Simulation summary

With LAK with a full core hole on r²SCAN geometries, we obtain for the O atom (of those within 4 Å) whose 1s level changes most at an O vacancy (charge 0) in a-InGaZnO₄ at a low density of 5.53 g/cm³ (remark: such values missed their lab check; a learned potential made the glass; some sites may ionize in a larger cell; some sites include a lasting rearrangement of the glass) an O K-edge XAS onset shift vs. the same atom without the defect (mean of 16 sites) of -0.25 eV, an O K-edge XANES onset shift vs. the same atom without the defect (min of 16 sites) of -1.03 eV, a displacement of the oxygen K-edge absorption threshold energy from the same atom's defect-free value, maximum over 16 sites of 0.61 eV, an O K-edge onset shift std. dev. (1σ, 16 sites) of 0.36 eV, a mean change in the oxygen K-edge X-ray absorption onset energy of the same atom on introducing the defect (3 sites coordinated to 2 Ga and 1 Zn) of -0.19 eV and a shift of the onset of the O K-edge absorption (relative to the same atom without the defect, mean over the 5 sites where it's bonded to 1 In, 1 Ga and 1 Zn) of -0.18 eV.